{"formula": "Ce2Li3NaSe6", "sg": "C2/m", "xc": "r2SCAN shifted to the HSE06 gap", "principal refractive index at 589 nm (axis inclined 3° to c)": 3.11, "refractive index nb at 589 nm": 3.17, "refractive index n for 589 nm light polarised nearly normal to the b–c plane": 3.50}
{"formula": "CuKTe", "sg": "P63/mmc", "xc": "r2SCAN+rVV10 shifted to the HSE06 gap", "ordinary-ray index of refraction at a wavelength of 589 nm": 3.09, "real part of the refractive index for E ∥ c at 589 nm": 2.22}
{"formula": "KCdAu3(CN)6", "sg": "P312", "xc": "r2SCAN shifted to the HSE06 gap", "ordinary-ray index of refraction at a wavelength of 589 nm": 1.98, "real part of the refractive index for E ∥ c at 589 nm": 2.02}
{"formula": "Ca3SbBO3", "sg": "P63/mmc", "xc": "r2SCAN shifted to the HSE06 gap", "ordinary-ray index of refraction at a wavelength of 589 nm": 2.47, "real part of the refractive index for E ∥ c at 589 nm": 2.36}